Computed values

Within r²SCAN, Eu5Zr3S12 in P-62m is found to have a density of states at the Fermi energy of 0.94 per eV per atom. BaIn7 in P4/mmm was studied in r²SCAN, where its plasma energy equals 4.98 eV, its √⟨v_F²⟩ equals 9.84 ×10⁵ m/s, its λ × ρ_0 equals 21.7 ×10⁻¹⁶ Ω m², its lowest Drude plasma frequency equals 2.47 eV, its ω_p,max equals 5.84 eV and its ρλ along the most favorable axis equals 16.4 ×10⁻¹⁶ Ω m².